First-principles data

With r²SCAN, we obtain for an O atom (neighbours Ga at 1.84 Å (which has 4 O), Ga at 2.10 Å (4 O), In at 2.10 Å (5 O); 2.43 Å from the defect) at an O vacancy (charge +1; the missing O was bonded to 2 In and 1 Ga; nearest metals Ga at 2.0 Å, In at 2.3 Å, In at 2.6 Å, Zn at 2.8 Å and In at 3.1 Å) in a-InGaZnO4 obtained at a quenching rate of 270 K ps⁻¹ (remark: not checked against measurements; a learned potential made the glass; this form is never the stable one in HSE06) an isotropic ¹⁷O hyperfine coupling of -74.4 MHz, a principal ¹⁷O hyperfine value (smallest in size) of -67.3 MHz, a principal ¹⁷O hyperfine value (middle in size) of -67.6 MHz and a principal ¹⁷O hyperfine value (largest in size) of -88.3 MHz.